According to r²SCAN-L, Se substituting for Te in Nb5Te4 [I4/m] (1 in 12) (remark: doubtful: it includes the strain energy of another functional's geometry) has an energy of substitution of -0.6 eV. At the r²SCAN level, the (11-20) surface plane of Sr2Ba5 [R-3m] (slab thickness = 3.4 Å) shows a surface formation energy of 0.4 J m⁻². At the PET-OMAD-S (machine-learned potential) level, Y2SiGe2 [C2/m] shows a mean atomic volume of 20 Å³/atom. According to HISS, a (10-10) slab of Ga2VZr6 (around 13 Å in thickness, indices relative to the ordered structure's axes, outermost Ga exchanged for In) has a calculated energy gap of 0.0 eV.